Simulation summary

Calculations on a Si_{i} center in Bi3SbTe6 (R-3m) (chemically ordered alloy) with HSE06 yield a minimum Si–Te interatomic distance in charge state +4 of 2.49 Å and a minimum Si–Te interatomic distance in charge state +2 of 2.85 Å.
With DD-RSH-CAM, we obtain for a Si_{Cd} center in ordered Mg0.75Cd0.25Te (P-43m) (chemically ordered alloy) a minimum Si–Te interatomic distance in charge state +2 of 2.53 Å, a displacement of Si from the lattice site in charge state +2 of 0.02 Å, a minimum Si–Te interatomic distance in charge state +1 of 2.68 Å, a displacement of Si from the lattice site in charge state +1 of 0.01 Å, a minimum Si–Te interatomic distance in charge state -1 of 2.77 Å and a displacement of Si from the lattice site in charge state -1 of 1.45 Å.